DFT results

DFT-r2SCAN run on W2SSeTe2 [P3m1], neutral S vacancy, 24-atom cell, from the pure elements (remark: doubtful: it includes the strain energy of another functional's geometry) finished: formation enthalpy = 3.97 eV